{"compound": "Ge2BiSbTe5", "space_group": "R3m", "method": "r2SCAN+rVV10", "lattice constant a [Å]": 4.234, "lattice constant c [Å]": 54.06}
{"compound": "AgAuSn", "space_group": "I4mm", "method": "DFT-PBEsol", "lattice constant a [Å]": 3.673, "lattice constant c [Å]": 8.565, "density [g/cm³]": 12.17, "mean distance to the nearest neighbour [Å]": 2.825, "shortest distance between two atoms [Å]": 2.803}